Q: What does GGA-PBEsol give for the band of the bend of SiH bonded to three Si (mixed with the rock of BH2 bonded to Ge and Si; the lower in wavenumber of 2 such; one mode per cell) at the reacting site after the step BH3(g) + H* → BH2* + H2(g) (at a surface Ge atom next to Si) on H-capped (001) face of silicon with 2×1 periodicity (2.4 nm² per periodic cell) (remark: not checked against measurements; the product may have lower forms; rough, from few k-points)?
A: The infrared intensity (per cell, summed over both in-plane directions) is 67 km/mol.

Q: What does r²SCAN+rVV10 give for the band of the symmetric N-C stretch of CH3 bonded to N (mixed with the rock of CH3 bonded to N; 2 modes per cell) at the reacting site before the step O-Hf(C5H5)(NMe2)2* → O-HfH(C5H5)(NMe2)* + MeN=CH2 (earlier: HfCp(NMe2)3 binds at O-H and loses NMe2 as HNMe2) on SiO$_{2}$(101) (α-cristobalite, 4.9 single silanols/nm²) (1.6 nm² per periodic cell) (remark: not checked against measurements)?
A: The infrared intensity (per cell, field normal to the surface) is 11 km/mol.